Within r2SCAN, the (113) face of Sc-Ni-Ga compound ScNiGa5 (No. 123) (spin-unpolarized) is found to have a work function of 4.20 eV.
Within r2SCAN, the (10-12) surface of Ba2RhPd (P-3m1) is found to have a work function of 2.54 eV.
the B1 NbC(100) surface was studied in r2SCAN+rVV10, where its work function equals 3.73 eV. In the lab, NbC (Fm-3m) shows a work function of 4.02 eV (298 K).
The (112) surface of tetragonal Fe2B (I4/mcm) was studied in r2SCAN, where its work function equals 4.02 eV. Experimentally, Fe2B (I4/mcm) has a work function of 3.3 eV.
Within r2SCAN, the (121) face of iron cobalt boride (FeCo2B) (No. 62) is found to have a work function of 4.77 eV.
Within r2SCAN, the (114) face of zirconium silicide (ZrSi) (No. 141) is found to have a work function of 3.69 eV.
Within r2SCAN, the (11-22) surface of Hf2TaW3 (P63/mmc) is found to have a work function of 3.96 eV.
The (10-1) surface of Zr6C5O (C2/m) was studied in r2SCAN, where its work function equals 3.12 eV.